* CuAlTe2 (copper aluminium ditelluride) (Pmn21): r2SCAN (remark: doubtful) mean electron mass 0.32 electron masses
* Ca1 O3 Zn2 (Pmmn): PBEsol mean electron mass 0.29 electron masses